Within hybrid DFT (HSE06), rhombohedral KNbO3 (R3m) (remark: doubtful: two programs disagree under PBEsol) is found to have an average nearest-neighbor distance of 2.053 Å.
Within DFT-PBEsol, Co (Fm-3m) is found to have an average nearest-neighbor distance of 2.450 Å, a length of lattice vector a of 3.464 Å and an average distance d<sub>avg</sub> from Co to the 12 nearest atoms of 2.450 Å. In experiments on Co (Fm-3m), a = 3.544 Å (β, fcc, 298 K).
Within DFT (r2SCAN), AgAu intermetallic (P4/mmm) (3 + 3 superlattice) (remark: doubtful: the cells may differ in a second way, such as a distortion that only some of them made, so their differences needn't come from the stated change) is found to have an average nearest-neighbor distance of 2.845 Å, a length of lattice vector a of 3.428 Å, a cell parameter along the c axis of 8.988 Å, an average distance d<sub>avg</sub> from Au to the 8 nearest atoms of 2.852 Å and an average distance d<sub>avg</sub> from Ag to the 8 nearest atoms of 2.847 Å.
YLuBi<sub>2</sub>O<sub>8</sub> (yttrium lutetium bismuth oxide) (P-1) (2 + 2 superlattice) was studied in hybrid DFT (HSE06) (remark: doubtful: the cell may not be fully relaxed), where its average nearest-neighbor distance equals 2.062 Å, its average distance d<sub>avg</sub> from Lu to the 8 nearest atoms equals 2.343 Å and its average distance d<sub>avg</sub> from Y to the 8 nearest atoms equals 2.369 Å.